Zn_Al near the a-Al2O3/a-InGaZn4O7 interface, distance to interface 2 = 5.1 Å, in a-Al2O3, O coordination number 5 | HSE06 hybrid DFT (remark: one site in one model; shallow levels aren't counted; includes a wider rearrangement of the stack) | most stable defect charge state with the Fermi energy at the amorphous InGaZn4O7 valence-band edge: 1 e | thermodynamically stable charge state for EF at the a-InGaZn4O7 CBM: -1 e